Computed values

K2SeBr6 (Fm-3m) was studied in PBE0, where its theoretical smallest direct gap equals 3.437 eV.